r2SCAN with the gap of HSE06, with independent particles gives tetragonal MgHfN₂ [I4₁/amd, #141] a n_max at 1310 nm of 2.66.

r2SCAN with the gap of HSE06, with independent particles gives orthorhombic CuInSeS [I2₁2₁2₁, #24] a n_max at 1310 nm of 3.01.

r2SCAN with the gap of HSE06, with independent particles predicts that rhombohedral KBe₂(BO₃)F₂ [R-3c, #167] has a n_max at 1310 nm of 1.48.

r2SCAN with the gap of HSE06, with independent particles gives hexagonal LiBC [P6₃/mmc, #194] a n_max at 1310 nm of 3.34.

r2SCAN with the gap of HSE06, with independent particles predicts that rhombohedral KScSe₂ [R-3m, #166] has a n_max at 1310 nm of 2.46.

r2SCAN with the gap of HSE06, with independent particles predicts that orthorhombic BeSiN₂ has a n_max at 1310 nm of 2.05.

r2SCAN with the gap of HSE06, with independent particles predicts that 2H-SnS₂ has a n_max at 1310 nm of 2.75.

r2SCAN with the gap of HSE06, with independent particles predicts that monoclinic Na₂Cu₂HfS₄ [C2/m, #12] has a n_max at 1310 nm of 2.80.

r2SCAN with the gap of G₀W₀@r2SCAN, with independent particles gives tetragonal CaBe₂N₂ [I4/mcm, #140] (gap: G0W0, wavelength: 1310, height: 262) a n_max at 1310 nm of 2.10.

r2SCAN with the gap of HSE06, with independent particles predicts that orthorhombic Cu₂SiS₃ [Cmc2₁, #36] has a n_max at 1310 nm of 2.75.

r2SCAN with the gap of HSE06, with independent particles gives CdI2-type MgI2 [P-3m1] a n_max at 1310 nm of 2.13.

r2SCAN with the gap of HSE06, with independent particles gives monoclinic BaBe(PO₄)F [Cc, #9] a n_max at 1310 nm of 1.64.

r2SCAN with the gap of HSE06, with independent particles predicts that rhombohedral ScInTe₃ [R3m, #160] has a n_max at 1310 nm of 3.22.